1. amorphous InGaZnO4 (cooled at 3 K/ps), O atom (bonded to 4 In; to 4 In and 1 Zn without the defect; 2.61 Å from the defect) at an O vacancy holding one H (charge +1; as H on metal; the missing O was bonded to 2 In and 1 Ga; nearest metals Ga at 1.9 Å, In at 2.0 Å, In at 2.4 Å, Ga at 3.3 Å and Zn at 3.4 Å): r2SCAN (remark: such values missed their lab check; a learned potential made the glass) ¹⁷O NMR quadrupolar coupling parameter C_Q 3.01 MHz, electric field gradient asymmetry parameter 0.60
2. monoclinic AlCu in C2/m, Cl substituting for Al in an off-center position, Al sublattice 4i, first neighbor Cu, first-neighbor distance 2.43 Å, cell choice β = 125°: r2SCAN point-defect relaxation volume from a 240-site supercell calculation 10.7 Å^3, d_min(defect–Cu) 2.28 Å, off-center displacement of the Cl defect atom 0.82 Å, Q_Bader(Cl), defect atom -0.88 e
3. product complex for the gas-phase ligand-exchange reaction AlF3 + SiCl4 → AlClF2 + SiCl3F, S = 0: r²SCAN-D4//ωB97X-D3(BJ) (remark: not checked against measurements) relative enthalpy ΔH at 298 K (isolated reactants taken as zero) -84.3 kJ/mol
4. 3R-MoS2 in R3m, C on Mo's site, with the pure elements as reservoirs: r²SCAN+rVV10 with HSE06 band edges (remark: not checked against measurements) formation energy with the Fermi level at midgap 7.75 eV, preferred defect charge q with the electron chemical potential at mid-gap -1 e
5. Zn on Sn's site in free-standing monolayer SnS (puckered): rev-vdW-DF2 (remark: such values missed their lab check) trap level E_t − E_v (2-/0) 1.78 eV, trap depth E_c − E_t (2-/0) -0.28 eV, (0/-2) charge transition level relative to the vacuum level -3.01 eV
6. substrate-free HfO2 film 6 cation layers thick, cut parallel to the (010) plane of the monoclinic P21/c crystal, each face losing 1 O per 26 Å² and gaining 2 F for every O lost: r²SCAN+rVV10 (remark: not checked against measurements) mean bond length of surface fluorine with 2 cation neighbours 2.11 Å, mean Bader charge of 2-coordinate fluorine at the surface -0.74 e, mean bond length of surface oxygen with 2 cation neighbours 1.97 Å, mean Bader charge of 2-coordinate oxygen at the surface -1.19 e, mean bond length of surface oxygen with 3 cation neighbours 2.14 Å, mean Bader charge of 3-coordinate oxygen at the surface -1.32 e
7. non-crystalline Si3N4 with 4.3 surface NH2 and 4.3 surface NH per square nanometer, reaction NH2* + ethanedithiol → C2H5S2* + NH3 (ethanedithiol = 1,2-ethanedithiol), 1.16 nm² supercell: r²SCAN+rVV10 (remark: not checked against measurements; its edge-sharing tetrahedra may be unusually reactive; one patch of a glass that a learned potential made; the slab has a lower form) reaction energy from the separated reactants to the separated products -0.20 eV
8. shorted MFM stack of IrAl(110)/o-ZrO2(001) (Pca21)/IrAl(110), single-domain slab with 8 cation planes, IrAl in the CsCl structure strained to fit it, atomically abrupt interfaces, polarization measured from the cubic fluorite structure: r²SCAN+rVV10 (remark: not checked against measurements) second in-plane principal strain ε_2 of the electrode lattice-matched to the film (tension positive) 1.7 %, max. principal electrode strain for lattice matching to the film (tensile > 0) 3.6 %
9. Si(001)-2×1 without spectator adsorbates, band of the wag of SiH2 bonded to two Si (one mode per cell) at the reacting site before the step SiH2* → Si* + H2(g) (bridging the two atoms of one dimer (Si and Si)), cell area 2.4 nm²: PBEsol (remark: not checked against measurements; rough, from few k-points) IR intensity per cell summed over both in-plane directions 16 km/mol
10. MoO2Cl2 on the unhydroxylated, clean rutile SnO2(110) slab, molecularly adsorbed at 0.78 per nm²: r²SCAN+rVV10 (remark: partly dissociated, with a bond stretched by over 18%; at best metastable, as a reacted form is lower in r2SCAN+rVV10; a bond of the surface opens) surface preparation energy (distortion to the adsorption geometry) 4.19 eV, distortion energy of the adsorbate, E_dist,ads 3.76 eV, adsorbate-surface interaction energy E_int at the adsorbed geometry -10.00 eV, nonlocal correlation contribution to the adsorption energy (dispersion) -0.42 eV, ΔZPE_ads 0.04 eV, highest adsorbate harmonic frequency 1046 cm⁻¹
11. β-Ga2O3, P-on-O substitution, 4i site, CN = 3 (Ga), mean d = 1.87 Å: HSE06 (remark: the host's gap may be too narrow; not checked against measurements) trap level E_t − E_v (1-/1+) 3.72 eV, trap depth E_c − E_t (1-/1+) 0.50 eV
12. bare W(110), reaction HfCp(NMe2)3 → C11H22HfN3* + H* (by C-H scission; HfCp(NMe2)3 = (cyclopentadienyl)tris(dimethylamido)hafnium) at a full inhibitor layer of trimethoxy(phenyl)silane (bound by SiPh(OMe)3 → SiC9H13O3* + ½ H2; 1.3 per nm²), 1.48 nm² cell: optB88-vdW//r²SCAN+rVV10 (remark: not checked against measurements) apparent barrier (transition state vs. separated reactants) -0.37 eV, reaction barrier from the adsorbed state 1.04 eV, shift of the transition-state energy by the inhibitor, inhibited less uninhibited surface, each at its best site 2.15 eV
13. orthorhombic Si2Ti in Fddd, interstitial P atom, most stable site, P takes a site of Si and pushes that atom out, P next to 4 Si and 4 Ti, host Si displaced off the lattice sites: r2SCAN minimum P-Si distance 2.22 Å, minimum P-Ti distance 2.41 Å, d(P–V_Si) with the vacancy at the nearest ideal Si site 0.27 Å
14. cubic CdTe in F-43m, Sb replacing Te at a full screw dislocation, Burgers vector 1/2⟨110⟩, line along ⟨110⟩, core structure: shuffle set, in the middle of a six-membered ring, one defect per 18.5 Å of line: r2SCAN (remark: this method missed its lab check in Si; the core shifts or is rebuilt, so it depends on the defects' spacing) dislocation binding energy for a Fermi level 0.12 eV above the valence band maximum, positive if attractive 1.02 eV, dislocation binding energy for a Fermi level 1.07 eV above the valence band maximum, positive if attractive 0.10 eV
15. fcc Cu(111) / 1 atomic plane of hcp Ru(0001) / fcc Cu(111) junction, listed from the bottom up, coherent, strained by up to 6.5%, close-packed rows parallel, the two leads aligned: LDA + Landauer transport (remark: the same calculation in r2SCAN missed its lab check on sharp joins of pure metals; an idealized interface; its magnetic state is unsure) RA_↑ 0.693 fΩ m², spin-down channel area-specific resistance 0.693 fΩ m²
16. amorphous In-Ga-Zn oxide (In:Ga:Zn = 2:1:3), O atom (bonded to 1 In and 3 Zn; 3.40 Å from the defect) at interstitial H (charge -1; as a hydroxyl; nearest metals Zn at 2.3 Å, Zn at 2.4 Å, Zn at 2.5 Å, In at 2.5 Å and Zn at 2.7 Å): HSE06 on r²SCAN geometries (remark: such values missed their lab check; a learned potential made the glass; it may ionize in a larger cell; metals trap two of the electrons, and in HSE06 such forms are almost never as stable as charge +1; includes a lasting rearrangement of the glass) ¹⁷O NMR quadrupolar coupling parameter C_Q 3.62 MHz
17. Cu(111) (clean) vs. a-SiO2 (4.1 OH nm⁻²), initial uptake of triethylaluminium with no inhibitor, precursor gas at 10 Pa: transition-state theory on rev-vdW-DF2//r²SCAN+rVV10 (no better than guessing on published processes) (remark: this method missed its lab check on sticking probabilities; first steps on ideal surfaces, not a film's selectivity; one patch of a glass that a learned potential made; the limits are for a further step that takes 1 s or no time; the slab has a lower form; this approach missed its lab check on selectivity; uptake on Cu(111) may be too high) lower limit of log_10[R_uptake(Cu(111))/R_uptake(SiO2)] at 150 °C -2.9, lower limit of log_10[R_uptake(Cu(111))/R_uptake(SiO2)] at 250 °C -3.3, lower limit of log_10[R_uptake(Cu(111))/R_uptake(SiO2)] at 350 °C -3.5, upper limit of log10(R_Cu(111)/R_SiO2) for uptake at 150 °C 0.0, upper limit of log10(R_Cu(111)/R_SiO2) for uptake at 250 °C 0.0, upper limit of log10(R_Cu(111)/R_SiO2) for uptake at 350 °C 0.0
18. indium zinc oxide (amorphous, 1 In per 3 Zn), O atom (bonded to 3 In and 2 Zn at 2.04 to 2.56 Å), quenched structure 4, no defects: r2SCAN (remark: such values missed their lab check; a learned potential made the glass) ¹⁷O NMR quadrupolar coupling parameter C_Q 1.05 MHz, electric field gradient asymmetry parameter 0.73
19. a-InGaZnO (In:Ga:Zn = 3:1:2), Ga atom (bonded to 5 O; 2.98 Å from the defect) at interstitial H (charge -1; as a hydroxyl; nearest metals Zn at 2.2 Å, In at 2.4 Å, In at 2.6 Å, In at 2.7 Å and Ga at 3.0 Å): HSE06 on r²SCAN geometries (remark: such values missed their lab check; a learned potential made the glass; metals trap two of the electrons, and in HSE06 such forms are almost never as stable as charge +1) C_Q (e²qQ/h) of ⁷¹Ga -22.7 MHz
20. bare NiAl(110) following iodine adsorption, 8.7 × 10¹⁴ cm⁻² I added, reaction 1/2 I2(g) → I(surface), 0.92 nm² surface cell: RPBE//r²SCAN+rVV10 (remark: r2SCAN+rVV10 missed its lab check; a rebuilt layer, which a real surface needn't reach) cumulative average reaction energy up to this coverage, starting from zero -0.77 eV, avg. reaction energy, initial coverage 4.3 nm⁻², final coverage as stated -0.44 eV
21. IrO2 adsorbed on the Ir (111) facet: optB88-vdW//rev-vdW-DF2 (remark: the same calculation in rev-vdW-DF2 missed its lab check) E_ads (negative if bound) -4.10 eV, E_f [reference phases: Ir(s), H2O(g), H2(g)] 1.92 eV
22. α-cristobalite SiO2(101) with 4.9 single silanols per nm², reaction O-SiH3* + NH2 → O-SiH2* + NH3 (hydrogen abstraction by a radical; following O-H* + SiH3(NiPr2) → O-SiH3* + HNiPr2; the grafted Si is bonded to one O of the surface), 1.63 nm² cell: HSE06-D3(BJ)//r²SCAN+rVV10 theoretical E_gap (thin slab, incl. surface states, before reaction) 7.51 eV, pre-reaction HOMO level of the slab relative to E_vac -8.85 eV, E_LUMO − E_vac of the slab before reaction -1.34 eV, theoretical E_gap (thin slab, incl. surface states, TS) 3.41 eV, theoretical thin-slab band gap with surface states for the product surface after any gaseous product has desorbed 3.08 eV, vacuum-referenced highest occupied level of the reacted slab once any volatile product has desorbed -6.00 eV
23. bare Ru(0001) surface, Zr atom (bonded to 4 Cl, and to Ru of the surface) of intact adsorbed ZrCl4, surface coverage 0.99 nm⁻²: PBEsol ΔSCF on r²SCAN+rVV10 geometries (remark: its lab check passed, but had no case like this; its calibration, in a metal, may not carry over; less sure for a transition metal in a compound) Zr 3d5/2 binding energy (referenced to the Fermi level, calibrated to one measured line) 179.94 eV
24. gas-phase reaction IrF5 + H2 → IrHF4 + HF: transition-state theory on ωB97M(2)//PBE0-D3(BJ) (remark: not checked against measurements; oxidative addition wasn't searched) log10 of the pseudo-first-order rate coefficient (s⁻¹) at 200 °C under 100 Pa of the co-reactant 2.8, log10 of the pseudo-first-order rate coefficient (s⁻¹) at 300 °C under 100 Pa of the co-reactant 2.9, log10 of the pseudo-first-order rate coefficient (s⁻¹) at 400 °C under 100 Pa of the co-reactant 3.0
25. HF2⁻ attack on SiH3-Cl in water leading to Si–Cl cleavage, explicit solvation by 3 further H2O, 1 mol dm⁻³ etchant, by an associative mechanism: ωB97M-V/SMD//B3LYP-D4 (remark: this method missed its lab check) electronic energy of the entrance-channel complex relative to the separated-reactant asymptote -21.1 kJ/mol, adduct-intermediate electronic energy measured from the reactants at infinite separation -74.0 kJ/mol, electronic energy of the post-reactive complex measured from the reactants at infinite separation -82.4 kJ/mol
26. pseudomorphic Ir on Ag(110): rev-vdW-DF2 (remark: the same calculation in r2SCAN+rVV10 missed its lab check on wetting; two layers have merged into one denser, buckled layer) incremental formation energy per atom of layer 3 vs. unstrained bulk metal 0.68 eV
27. O-deficient, Sr-doped monoclinic HfO2 (P21/c), 3.12% of cation sites holding Sr and 1.56% of O sites empty for charge neutrality, epitaxial constraint: polar phase (111), biaxial strain +3%, orientation of lowest energy for this phase, 1 SQS, Hf31SrO63: LDA (remark: not checked against measurements) mean static dielectric constant at fixed strain 18.6, static ε^S_33 in the film frame, long axis at ~55° and twofold axis at ~55° to the film normal, normal within the obtuse monoclinic angle 19.0, average high-frequency dielectric constant ε_∞ 5.05, lowest principal low-frequency permittivity at constant strain, electronic plus ionic 15.3, intermediate principal static κ at fixed strain 19.6, maximum principal value of the clamped static dielectric tensor (constant strain) 20.8
28. Mo(NH2)Br3 adsorbed on Mo/N-terminated β-Mo2N(001): r²SCAN+rVV10//rev-vdW-DF2 (remark: the same calculation in rev-vdW-DF2 missed its lab check; may include the slab's own magnetism) formation energy relative to Mo(s), HBr(g), NH3(g) and H2(g) -7.06 eV
29. gaseous Ni(CNMe), name: (methyl isocyanide)nickel: PBE0-D3(BJ)//ωB97X-D3(BJ) (remark: not checked against measurements) IE_ad 5.89 eV
30. surface dissociation step CH3N(CH2)CH2* + * → CH3N(CH)CH2* + H* on Al/Rh-terminated RhAl(110): r²SCAN+rVV10//rev-vdW-DF2 (remark: not checked against measurements) ΔE_rxn (species adsorbed separately) 0.03 eV
31. SiH2Cl* → SiH2* + Cl* on the Si-terminated TaSi2(10-12) surface: rev-vdW-DF2 (remark: this method missed its lab check) E_TS − E_IS, with the adsorbed reactant as initial state 0.22 eV
32. amorphous In-Ga-Zn oxide (In:Ga:Zn = 1:3:6), O atom (neighbours Ga at 1.90 Å (which has 3 O), Zn at 2.00 Å (4 O), Zn at 2.04 Å (5 O), Zn at 2.04 Å (4 O); 2.76 Å from the defect) at an O vacancy (charge +1; the missing O was bonded to 1 Ga and 3 Zn; nearest metals Ga at 1.6 Å, Zn at 2.0 Å, Zn at 2.0 Å, Zn at 2.6 Å and Zn at 3.5 Å): r2SCAN (remark: not checked against measurements; a learned potential made the glass; this form is never the stable one in HSE06) ¹⁷O isotropic hyperfine coupling constant -44.5 MHz, ¹⁷O hyperfine tensor eigenvalue closest to zero -35.0 MHz, principal ¹⁷O hyperfine coupling constant of intermediate magnitude -35.2 MHz, largest-magnitude principal component of the oxygen-17 hyperfine interaction -63.3 MHz